Calculated properties

* GaCl3 on unpassivated, bare Cu(111), coverage 1.14 per nm², reacted: split into GaCl (on Cu) and 2 × Cl (on Cu), 2 Ga-Cl bonds opened: vdW-DF2 (remark: the same calculation in r2SCAN+rVV10 missed its lab check; counts from the monomer, though the vapour can be largely dimers) energy of reactive adsorption from the gas phase, negative for exothermic adsorption -1.40 eV